Computed values

When a shorted capacitor of wurtzite Al0.67Sc0.33N (0001) between Ti-ended TiN(111) electrodes (8 cation planes thick, ordered alloy with zigzag chains of the rarer cation, rock-salt TiN strained to fit the film, single domain, with 1/3 O added for each outermost cation at its top interface, polarized away from the top interface, at the interface that the polarization points away from) is calculated with r2SCAN+rVV10 (remark: not checked against measurements; the electrode is strained by up to 5.6%; an interface reacted; the film reconstructed here), the number of contacts from film Al to electrode Ti, normalized by interface area is 21.7 per nm², the shortest distance from a film aluminum atom to an electrode titanium atom is 2.77 Å, the average length of interfacial contacts between Al atoms of the film and Ti atoms of the electrode is 2.83 Å, the number of contacts from film Sc to electrode Ti, normalized by interface area is 10.9 per nm², the shortest distance from a film scandium atom to an electrode titanium atom is 3.08 Å and the average length of interfacial contacts between Sc atoms of the film and Ti atoms of the electrode is 3.10 Å.